Simulation summary

r2SCAN-D4/SMD//B3LYP-D4 run on Ge–Si bond cleavage in GeH2F-SiH3 (a cluster model of SiGe) by HF2⁻ in aqueous solution, associative pathway, 3 additional explicit waters, etchant concentration 1 mol/L (remark: this method missed its lab check; in ωB97M-V/SMD it lies below a neighboring minimum, so is no barrier from that side) finished: Gibbs energy of the third transition state relative to the separated reactants (Ge-F forms and 2 H transfers, 25 °C) = 140.3 kJ/mol
r2SCAN run on amorphous Ga2O3, Ga atom (bonded to 5 O; 3.24 Å from the defect) at interstitial H (charge -1; as H on metal; nearest metals Ga at 1.5 Å, Ga at 2.5 Å, Ga at 2.8 Å, Ga at 3.0 Å and Ga at 3.2 Å) (remark: not checked against measurements; a learned potential made the glass; usually not the lowest form at this charge; includes a lasting rearrangement of the glass; without the cell's charged background, about 0.2 eV higher per unit of positive charge; with the core hole its sign may differ) finished: initial-state Ga 1s binding-energy shift (relative to its element's mean in the defect-free film) = 0.16 eV, initial-state Ga 1s binding-energy shift (relative to the same atom without the defect) = -0.26 eV